With r²SCAN, we obtain for a neutral Ag monovacancy (site 3 of 3) in Sr2Ag4ZnSn3 (space group P-4m2) (30-atom supercell) a mean outward shift of the defect site's first shell of neighbours of -0.282 Å and a largest shift of a host atom of 0.489 Å.

Calculations on Ba3Ga2Ge2 (space group Immm) with HSEsol yield a calculated band gap of 0.00 eV.